Simulation summary

Q: What does PET-OMat-S (machine-learned potential) give for TaAg3S3Se (R3m, #160)?
A: The bulk modulus is 22 GPa.

Q: What does PET-OMat-S (machine-learned potential) give for CuPdCa (Imma, #74)?
A: The bulk modulus is 79 GPa.

Q: What does PBEsol give for SnSrP2O8 (C2/m, #12)?
A: The bulk modulus is 69 GPa.

Task: estimate the PET-MAD-S 1.6 (machine-learned potential) result for BeLiAs (P6_3mc, #186).
Answer: bulk modulus 68 GPa

Task: estimate the PBEsol result for ZnCaRb2F6 (Fm-3m, #225).
Answer: bulk modulus 65 GPa

Q: What does SevenNet-0+D3(BJ) (machine-learned potential) give for InGa4P3As2 (R3m)?
A: The bulk modulus is 70 GPa.

Task: estimate the MACE-MPA-0 (machine-learned potential) result for Cu8Cr (I4/mmm, #139).
Answer: bulk modulus 127 GPa

Task: estimate the PBEsol result for GaInS2 (Pmn2_1, #31).
Answer: bulk modulus 36 GPa

Q: What does PBEsol give for GaHf4P (I422, #97)?
A: The bulk modulus is 145 GPa.

Task: estimate the SevenNet-0+D3(BJ) (machine-learned potential) result for PbGa2Br6 (R3, #146).
Answer: bulk modulus 14 GPa

Task: estimate the PBEsol result for Mg2Cd2ZnTe5 (I-4m2).
Answer: bulk modulus 41 GPa

Q: What does MACE-MPA-0 (machine-learned potential) give for TiSr2GeO6 (Fm-3m, #225)?
A: The bulk modulus is 168 GPa.

Q: What does PBEsol give for SnPb2MgTe3S (Pm, #6)?
A: The bulk modulus is 38 GPa.

Task: estimate the PBEsol result for Pt4Se3S (I-42m, #121).
Answer: bulk modulus 125 GPa

Task: estimate the PBEsol result for MoGeSi (Cmmm, #65).
Answer: bulk modulus 199 GPa

Task: estimate the PBEsol result for NaLi3Cl4 (Imm2).
Answer: bulk modulus 25 GPa

Task: estimate the MACE-MPA-0 (machine-learned potential) result for Pb2FeNaO6 (R3, #146).
Answer: bulk modulus 93 GPa

Q: What does PET-OMat-S (machine-learned potential) give for AgRhMo (Imm2, #44)?
A: The bulk modulus is 182 GPa.

Task: estimate the PBEsol result for gallium vanadate (Cmcm, #63).
Answer: bulk modulus 104 GPa

Q: What does PBEsol give for MoTiTa2P4 (P3m1, #156)?
A: The bulk modulus is 199 GPa.

Task: estimate the SevenNet-l3i5 (machine-learned potential) result for InCo2Mg (Fm-3m, #225).
Answer: bulk modulus 116 GPa

Task: estimate the PET-OMAD-S+D3(BJ) (machine-learned potential) result for Ga3AlP2Sb2 (C2, #5).
Answer: bulk modulus 68 GPa

Task: estimate the optB88-vdW result for BiLiS (P2_1/m, #11).
Answer: bulk modulus 24 GPa

Task: estimate the PBEsol result for Ga2GeS (I-42d, #122).
Answer: bulk modulus 62 GPa